Simulation summary

Q: What does mBEEF give for As substituting for P in Ti4CP2N (space group P-3m1) (1 in 8) (remark: doubtful: it includes the strain energy of another functional's geometry)?
A: The energy of substitution is 0.51 eV.

Task: estimate the MACE-MPA-0 (machine-learned potential) result for a substitutional lead impurity at the aluminum site (next to 2 Al and 10 Ni) in Al₃Ni₁₃ (space group Amm2) (sublattice concentration 1/6).
Answer: energy of substitution 2.77 eV

Task: estimate the PET-OMat-S (machine-learned potential) result for a substitutional zinc impurity at the gallium site (site 3 of 3) in Al₂Ga₅As₇ (space group Imm2) (sublattice concentration 1/10).
Answer: energy of substitution 0.49 eV

Q: What does r2SCAN+D3(BJ) give for a substitutional selenium impurity at the bromine site (site 3 of 3) in Sc₂H₂ClBr₃ (space group P3m1) (sublattice concentration 1/12)?
A: The energy of substitution is 2.57 eV.

Task: estimate the PBEsol result for a substitutional lead impurity at the tin site in SnCaS₂ (space group P4/nmm) (sublattice concentration 1/8).
Answer: energy of substitution -0.17 eV

Task: estimate the PBEsol result for a substitutional sulfur impurity at the oxygen site in Nb₄SrLi₃O₁₂ (space group Im3̄) (sublattice concentration 1/24).
Answer: energy of substitution 4.00 eV

Q: What does PBEsol give for a substitutional gold impurity at the magnesium site in magnesium hexafluorotitanate (space group Fm3̄m) (sublattice concentration 1/8)?
A: The energy of substitution is 9.51 eV.

Q: What does SevenNet-l3i5 (machine-learned potential) give for a substitutional boron impurity at the gallium site in 3C-gallium phosphide (sublattice concentration 1/27)?
A: The energy of substitution is 1.20 eV.

Task: estimate the PBEsol result for a substitutional tungsten impurity at the indium site (site 1 of 2) in indium antimonide-IV (space group Cmcm) (sublattice concentration 1/12).
Answer: energy of substitution 2.26 eV

Q: What does PBEsol give for a substitutional strontium impurity at the rubidium site in Cr₂GaRbO₈ (space group C2/m) (sublattice concentration 1/4)?
A: The energy of substitution is -2.02 eV.

Task: estimate the MACE-MPA-0+D3(BJ) (machine-learned potential) result for a substitutional silicon impurity at the arsenic site in Sb₂AsS₂ (space group C2/m) (sublattice concentration 1/6).
Answer: energy of substitution 0.54 eV

Task: estimate the OFR2 result for a substitutional magnesium impurity at the zinc site (site 2 of 2) in Zn₃Pd₅Sr₄ (space group P6̄m2) (sublattice concentration 1/9) (remark: doubtful: it includes the strain energy of another functional's geometry).
Answer: energy of substitution 0.35 eV

Q: What does r2SCAN-L give for a substitutional yttrium impurity at the zirconium site in ZrHf₃S₇Te (space group P3m1) (sublattice concentration 1/4) (remark: doubtful: it includes the strain energy of another functional's geometry)?
A: The energy of substitution is -0.33 eV.

Task: estimate the HSE06 result for a substitutional cobalt impurity at the rhodium site (site 1 of 2) in NiRh₄Ca₂B₄ (space group Fmmm) (sublattice concentration 1/12).
Answer: energy of substitution 1.58 eV

Task: estimate the SOGGA result for Zn substituting for Ag in Au6AgSn5 (space group Pm) (1 in 4) (remark: doubtful: it includes the strain energy of another functional's geometry).
Answer: energy of substitution -0.48 eV

Q: What does LDA give for Ti substituting for Zr in Hf2ZrIrAu2Al3 (space group Amm2) (1 in 4) (remark: doubtful: it includes the strain energy of another functional's geometry)?
A: The energy of substitution is 0.62 eV.